Simulation summary

compound & symmetry & system & method & volume [Å³/atom] \\
\hline
K3SbO4 & P-43n, No. 218 & biaxially strained by -4.5% in the (001) plane & DFT-r2SCAN & 19.2 \\